First-principles data

Calculations on an O atom (neighbours Zn at 1.97 Å (which has 4 O), Zn at 2.03 Å (4 O), In at 2.05 Å (4 O), Zn at 2.05 Å (4 O)) in non-crystalline In-Zn oxide of metal composition In:Zn = 1:2 (defect-free, quenched sample 5, 1 eV broadening, energy scale calibrated to ZnO's measured peak) with r2SCAN with half a core hole (remark: not checked against measurements; a learned potential made the glass) yield an O K-edge XANES peak height (absolute cross section, peak 1 of 2) of 1.01 Mb and an absolute height of the 2nd of 2 peaks in the oxygen K-edge absorption spectrum of 0.94 Mb.
With HISS, we obtain for Ir_Ga in zinc-blende GaAs in No. 216 (net spin 2 μB at charge 0 and 3 μB at charge -1) (remark: the spin is unsure) a configuration-coordinate difference ΔQ between the q = 0 and q = -1 equilibrium geometries of 2.40 amu^½ Å and a maximum ionic displacement between the 0 and -1 charge states of 0.10 angstrom.